{"compound": "MoRu2", "space_group": "C2/c", "method": "SOGGA", "volume per atom [Å³/atom]": 13.9}
{"compound": "Ta6Cu3Ag", "space_group": "Amm2", "method": "HSE", "density of states within about 0.2 eV of the Fermi energy [states/eV per atom]": 0.465}
{"compound": "MoTaNb2", "space_group": "Fm-3m", "method": "MS0", "density of states within about 0.2 eV of the Fermi energy [states/eV per atom]": 1.060, "mean Fermi velocity ⟨vF⟩ [10⁵ m/s]": 6.010}
{"compound": "Sn2YLa", "space_group": "Amm2", "method": "SevenNet-l3i5 (machine-learned potential)", "E_f [eV per atom]": -0.78}
{"compound": "KH2N", "space_group": "P21/m", "method": "HSE", "calculated band gap [eV]": 3.73}
{"compound": "V3TiC4", "space_group": "Pmm2", "method": "PET-MAD-S 1.6 (machine-learned potential)", "shear modulus (VRH average) [GPa]": 80.45, "polycrystalline Young's modulus (Hill) [GPa]": 211.9, "highest zone-center phonon frequency of the computed cell [cm-1]": 678.0, "Poisson's ratio (Voigt–Reuss–Hill average)": 0.317, "longitudinal sound velocity vl (polycrystalline) [km/s]": 8.304, "transverse wave speed cT in a polycrystalline solid [km/s]": 4.298}
{"compound": "Co2YP2", "space_group": "I4/mmm", "system": "-2.4% biaxial strain in the (100) plane, other dimensions held", "method": "HSE", "remark": "without LO-TO splitting", "maximum zone-center phonon frequency (no LO-TO splitting) [cm-1]": 466}
{"compound": "zirconium(IV) nitride", "space_group": "R-3m", "system": "-0.8% biaxial strain in the (0001) plane", "method": "GW (G0W0 from HSE06)", "calculated minimum direct energy gap [eV]": 1.905, "measured": "unstrained Zr3N4 (cubic (c-Zr3N4), I-43d): band gap 1.6 eV"}
{"compound": "ordered Ta1.5Nb0.5W3Co", "space_group": "Immm", "method": "DFT-LDA", "magnetic moment [μB per atom]": 0.17}
{"compound": "As2SO6", "space_group": "C2/c", "method": "GGA-PBEsol", "static εr": 10.7}
{"compound": "CaYRh2", "space_group": "Fm-3m", "method": "rMS-RPBEl", "density of states within about 0.2 eV of the Fermi energy [states/eV per atom]": 0.376, "mean Fermi velocity ⟨vF⟩ [10⁵ m/s]": 7.846}
{"compound": "La4Ga3Si5", "space_group": "Cm", "method": "WC", "density of states within about 0.4 eV of the Fermi energy [states/eV per atom]": 0.453}
{"compound": "Ge2In2STe4", "space_group": "P-3m1", "method": "rVV10", "remark": "doubtful: the cell is unstable against strain in DFT", "elastic constant C11 [GPa]": 50.49, "elastic constant C12 [GPa]": 49.64, "elastic constant C13 [GPa]": 21.90, "elastic constant C33 [GPa]": 43.30, "elastic constant C44 [GPa]": -12.17}
{"compound": "In2S2Se", "space_group": "Cc", "method": "HISS+SOC", "calculated minimum direct energy gap [eV]": 2.600, "mh* (harmonic average over directions) [m₀]": 0.708, "shear modulus (VRH average) [GPa]": 14.15, "polycrystalline Young's modulus (Hill) [GPa]": 34.84, "Poisson's ratio (Voigt–Reuss–Hill average)": 0.231, "longitudinal sound velocity vl (polycrystalline) [km/s]": 3.025}
{"compound": "Ti3NbC2N2", "space_group": "I4/mmm", "method": "HSE", "density of states within about 0.2 eV of the Fermi energy [states/eV per atom]": 0.269}
{"compound": "Pd3CuW2", "space_group": "Pmm2", "method": "r2SCAN+SOC", "density of states within about 0.2 eV of the Fermi energy [states/eV per atom]": 0.535}